Computed values

We ran r2SCAN on InNbRb4P4 [I222, orthorhombic] and found that its shear modulus is 9 GPa and its Young's modulus is 25 GPa. When VCu3SeS3 [R3m, rhombohedral] (temperature: 300, grain: 50) is calculated with r²SCAN+rVV10, the lattice thermal conductivity in its best direction at 300 K by the Boltzmann equation in r2SCAN is 11.58 W/(m K), the mean lattice thermal conductivity with one isotope of each element at 300 K by the Boltzmann equation in r2SCAN is 11.00 W/(m K), the share of the heat-carrying phonons' scattering that is by four-phonon collisions at 300 K by the Boltzmann equation in r2SCAN is 14.4 %, the free path beyond which half of the heat is carried at 300 K by the Boltzmann equation in r2SCAN is 145.3 nm, the lattice thermal conductivity along a at 300 K by the Boltzmann equation in r2SCAN is 10.33 W/(m K) and the lattice thermal conductivity along b at 300 K by the Boltzmann equation in r2SCAN is 10.33 W/(m K). We ran r²SCAN+D4 on stibioclaudetite (SbAsO3) [P21/c] and found that its static permittivity is 9.1. When the (11-21) surface of HoGa2 [P6/mmm] is calculated with r2SCAN, the surface energy is 1.39 J/m2.